Calculated properties

HSE06 gives Zn₂Al₂O₅ in Ima2 a calculated minimum direct band gap of 3.952 eV.

HSE06 predicts that KIrSe₂ in P3̄m1 has a calculated minimum direct band gap of 2.211 eV.

HISS gives Al2PSb in Cm (on the lattice of Ga2PSb) a calculated minimum direct band gap of 1.710 eV.

M08-HX gives SrCu₂SiS₃Se in P1 ((001) plane strained biaxially by +0.8%) a calculated minimum direct band gap of 5.106 eV.